Calculated properties

HSE12 predicts that the (1 1 0) surface of GaIn₃Mg₄ (P4/mmm, #123) (11.3 Å film) has a work function of 4.01 eV.
Measurements on Ag (Fm-3m) find a work function of 4.74 eV. HSE03 predicts that the (112̄0) surface of 4H hexagonal elemental silver (8.6 Å film) (remark: doubtful) has a work function of 4.06 eV.